| compound | system | theory | remark | result |
|---|---|---|---|---|
| bilayer of MoSSe (S-Mo-Se from the bottom) on MoSe2 midway between AbA BcB and AbA CaC stacking | stacking sequence read from the bottom up, capital letters denote anions, lattice-matched by strain | rev-vdW-DF2 | not checked against measurements; sensitive to the choice of valence shells | relative energy with respect to AbA BcB stacking 21.46 meV per unit cell; interlayer distance between facing atomic planes 3.182 Å |
| parallel bilayer of H-MoTe2 with its upper layer shifted 5/12 of the cell's long diagonal from AbA AbA stacking | at +1% biaxial strain, sites lettered from the bottom, anions in capitals, AbA BcB is at 1/3 | r²SCAN+rVV10 | not checked against measurements | relative energy with respect to AbA BcB stacking 11.13 meV per unit cell; interlayer distance between facing atomic planes 3.625 Å; electrostatic potential offset between vacuum plateaus (top minus bottom) -36.1 mV |
| a parallel bilayer of WS2 midway between AbA BcB and AbA CaC stacking | at -4% biaxial strain, sites lettered from the bottom, anions in capitals | optB86b-vdW | not checked against measurements; sensitive to the choice of valence shells | relative energy with respect to AbA BcB stacking 12.20 meV per unit cell; interlayer distance between facing atomic planes 3.223 Å |
| 2L MoSe$_2$ (parallel, AbA/AbA) | biaxial strain of -2%, stacking sequence read from the bottom up, capital letters denote anions | r²SCAN+rVV10 | not checked against measurements | relative energy with respect to AbA BcB stacking 66.22 meV per unit cell; interlayer distance between facing atomic planes 3.864 Å |
| a bilayer of WSSe (S-W-Se from the bottom) on MoSSe (S-Mo-Se from the bottom) in AbA AbA stacking | sites lettered from the bottom, anions in capitals, strained to a common lattice | r²SCAN+rVV10 | not checked against measurements | relative energy with respect to AbA BcB stacking 70.18 meV per unit cell; interlayer distance between facing atomic planes 3.792 Å; electrostatic potential offset between vacuum plateaus (top minus bottom) 1424.3 mV |
| a bilayer of H-MoSTe (Te-Mo-S from the bottom) on WSe2 midway between AbA BcB and AbA CaC stacking | sites lettered from the bottom, anions in capitals, strained to a common lattice | HSE06-D3(BJ) on r²SCAN+rVV10 geometries | not checked against measurements; sensitive to the layer spacing, which this method didn't relax | relative energy with respect to AbA BcB stacking 22.43 meV per unit cell |
| parallel bilayer of MoS2 with its upper layer shifted 1/6 of the cell's long diagonal from AbA AbA stacking | at +2% biaxial strain, sites lettered from the bottom, anions in capitals, AbA BcB is at 1/3 | r²SCAN+rVV10 | not checked against measurements | relative energy with respect to AbA BcB stacking 46.78 meV per unit cell; interlayer distance between facing atomic planes 3.449 Å; electrostatic potential offset between vacuum plateaus (top minus bottom) -9.6 mV |
| a bilayer of WSSe (Se-W-S from the bottom) on WSSe (S-W-Se from the bottom) with its upper layer shifted 1/6 of the cell's long diagonal from AbA AbA stacking | sites lettered from the bottom, anions in capitals, AbA BcB is at 1/3 | r²SCAN+rVV10 | not checked against measurements | relative energy with respect to AbA BcB stacking 38.45 meV per unit cell; interlayer distance between facing atomic planes 3.648 Å; electrostatic potential offset between vacuum plateaus (top minus bottom) -5.9 mV |
| parallel bilayer of WSe2 with its upper layer shifted 1/6 of the cell's long diagonal from AbA AbA stacking | at -1% biaxial strain, sites lettered from the bottom, anions in capitals, AbA BcB is at 1/3 | r²SCAN+rVV10 | not checked against measurements | relative energy with respect to AbA BcB stacking 41.40 meV per unit cell; interlayer distance between facing atomic planes 3.633 Å; electrostatic potential offset between vacuum plateaus (top minus bottom) -7.4 mV |
| bilayer of MoSSe (S-Mo-Se from the bottom) on WSe2 in AbA AbA stacking | stacking sequence read from the bottom up, capital letters denote anions, lattice-matched by strain | HSE06-D3(BJ) on r²SCAN+rVV10 geometries | not checked against measurements; sensitive to the layer spacing, which this method didn't relax | relative energy with respect to AbA BcB stacking 140.50 meV per unit cell |
| a bilayer of MoSSe (Se-Mo-S from the bottom) on MoSSe (S-Mo-Se from the bottom) midway between AbA BcB and AbA CaC stacking | sites lettered from the bottom, anions in capitals | DFT-LDA | not checked against measurements | relative energy with respect to AbA BcB stacking 17.49 meV per unit cell; interlayer distance between facing atomic planes 3.251 Å |
| bilayer of H-WSTe (S-W-Te from the bottom) on WSe2 with its upper layer shifted 5/12 of the cell's long diagonal from AbA AbA stacking | sites lettered from the bottom, anions in capitals, strained to a common lattice, AbA BcB is at 1/3 | r²SCAN+rVV10 | not checked against measurements | relative energy with respect to AbA BcB stacking 10.26 meV per unit cell; interlayer distance between facing atomic planes 3.202 Å; electrostatic potential offset between vacuum plateaus (top minus bottom) 1366.4 mV |
| a bilayer of H-MoSTe (S-Mo-Te from the bottom) on MoSe2 midway between AbA BcB and AbA CaC stacking | sites lettered from the bottom, anions in capitals, strained to a common lattice | rev-vdW-DF2 | not checked against measurements; sensitive to the choice of valence shells | relative energy with respect to AbA BcB stacking 23.53 meV per unit cell; interlayer distance between facing atomic planes 3.145 Å |
| bilayer of WSSe (S-W-Se from the bottom) on WSe2 with its upper layer shifted 7/12 of the cell's long diagonal from AbA AbA stacking | sites lettered from the bottom, anions in capitals, strained to a common lattice, AbA BcB is at 1/3 | r²SCAN+rVV10 | not checked against measurements | relative energy with respect to AbA BcB stacking 13.04 meV per unit cell; interlayer distance between facing atomic planes 3.258 Å; electrostatic potential offset between vacuum plateaus (top minus bottom) 680.6 mV |
| parallel bilayer of H-WTe2 on H-MoTe2 in AbA CaC stacking | stacking sequence read from the bottom up, capital letters denote anions, lattice-matched by strain | optB86b-vdW | not checked against measurements; sensitive to the choice of valence shells | relative energy with respect to AbA BcB stacking -2.43 meV per unit cell; interlayer distance between facing atomic planes 3.449 Å |